Simulation summary

According to r²SCAN+rVV10, wurtzite GaN alloyed with Sc at 8.33% of the cation sites ((0001) film at +3% biaxial strain, one quasi-random Ga44Sc4N48 cell) (remark: not checked against measurements) has a thickness-mode electromechanical coupling coefficient kt² of 7.0 %.
At the DFT (LDA) level, wurtzite AlN with Zn on 16.7% of the cation sites and Ti on 16.7% of the cation sites ((0001) film at +1% biaxial strain, one quasi-random Al32Zn8Ti8N48 cell) (remark: the same calculation in r2SCAN+rVV10 missed its lab check) shows a thickness-mode electromechanical coupling coefficient kt² of 13.1 %.
According to DFT-PBEsol, wurtzite GaN with In on 16.7% of the cation sites ((0001) film at -3% biaxial strain, one quasi-random Ga40In8N48 cell) (remark: not checked against measurements) has a thickness-mode electromechanical coupling coefficient kt² of 0.6 %.
At the DFT (LDA) level, wurtzite ZnO with Mg on 50% of the cation sites, with the dopants confined to every second basal plane (stress-free, Zn24Mg24O48 cell) (remark: not checked against measurements) shows a thickness-mode electromechanical coupling coefficient kt² of 16.9 %.